Calculated properties

[HSE06 on r²SCAN geometries] low-density a-InGaZnO₄ (ρ = 5.24 g/cm³), In atom (bonded to 4 O; to 5 O without the defect; 2.44 Å from the defect) at an O vacancy holding two H (charge 0; as two H on metals; the missing O was bonded to 2 In and 1 Ga; nearest metals Ga at 1.8 Å, In at 2.3 Å, In at 2.4 Å, Ga at 3.2 Å and Ga at 3.4 Å) (remark: such values missed their lab check, which had only other elements; a learned potential made the glass): quadrupole coupling C_Q of ¹¹⁵In = 342 MHz